DFT results

Q: What does r2SCAN+rVV10 give for the reaction Si-N + H2S → Si-SH + H-N of one molecule with one Si-N bond in amorphous SiN:H containing 20 at.% hydrogen (modeled as Si44N62H26) (at one 1.79 Å bond picked for a low transition state, for a low product and as typical, with the attacked Si bonded to 1 H and 3 N, and the leaving N to 1 H and 2 Si at angles of 109° and 136° to the bond) (remark: not checked against measurements; the glass is a bond-switching model; includes a lasting rearrangement of the glass)?
A: The reactant complex energy with respect to the isolated molecule and the empty glass is -0.02 eV.

Q: What does r2SCAN+rVV10 give for the reaction Si-O + H2O → Si-OH + H-O of one molecule with one Si-O bond in OSG (SiCOH) with one methyl group per Si atom (modeled as Si22C22O33H66) (at one 1.63 Å bond picked as typical, with the attacked Si bonded to 3 O and 1 C, and the leaving O to 2 Si at an angle of 148° to the bond) (remark: not checked against measurements; the glass is a bond-switching model)?
A: The reactant complex energy with respect to the isolated molecule and the empty glass is -0.30 eV.